First-principles data

[GGA-PBEsol] cubic InPt4Eu in F-43m, Sr atom occupying a Eu lattice site (Sr_Eu), 1 in 4: N(E) within ~0.4 eV of E_F = 1.230 states/eV per atom, electron spin polarization in an energy window around E_F = 68.10 %, total magnetic moment per cell = 19.73 μ_B, maximum atom-resolved spin moment = 6.600 μ_B
[DFT-LDA] TiSiC2 in P-4m2, P substituting for C, 12.5% P (remark: doubtful): total magnetic moment per cell = 0.006 μ_B, maximum atom-resolved spin moment = 0.002 μ_B
[DFT-LDA] Sc5SbTe4 in I4/m (remark: doubtful: it includes the strain energy of another functional's geometry): formation energy per atom = -1.21 eV per atom
[r²SCAN] triclinic BaI4 in P-1: volume per atom = 48.1 Å3/atom
[r²SCAN+SOC] monoclinic HgCd2Te3 in C2, neutral Hg-on-Te antisite (Hg_Te) (3-fold site), 24-atom cell, from the pure elements (remark: doubtful: it includes the strain energy of another functional's geometry): formation enthalpy = 1.56 eV
[GGA-PBEsol] rhombohedral NiBaSe2O8 in R-3: maximum atom-resolved spin moment = 1.582 μ_B
[r²SCAN] rhombohedral Sn2Ir3Ti2(11-20) slab in R3m, 6.6 Å film: E_surf = 1.51 J/m2
[HSE] delta-Pd2Al3 in P-3m1, (10-10) surface, 10.9 Å film (remark: doubtful: it includes the strain energy of another functional's geometry): E_surf = 1.91 J/m2